DFT results

An inhibitor layer of (dimethylamino)trimethylsilane (bound by SiMe3(NMe2) + H* → SiC3H9* + C2H7N) on Si0.5Ge0.5(100):OH,H with OH on Si and H on Ge in each dimer, alternating sides along the row (in-plane cell area 1.22 nm², areal density of 0.8 molecules/nm²) was studied in r2SCAN+rVV10, where its average length of the Si–O bonds anchoring the molecules to the surface equals 1.64 Å, its Bader charge of the largest adsorbed moiety of a molecule, averaged over the molecules equals 0.85 e and its change in the cell's dipole moment from the uninhibited surface (positive if its positive end points outward) equals 0.03 e Å.